Calculated properties

Formula	Space group	Theory	States at the Fermi level per eV per atom of its element (Mn 3d)	States at the Fermi level per eV per atom of its element (Zr 4d)	States at the Fermi level per eV per atom of its element (Se 4p)
Li3MnZr2Se6	C2/m	r2SCAN	0.19	1.15	0.070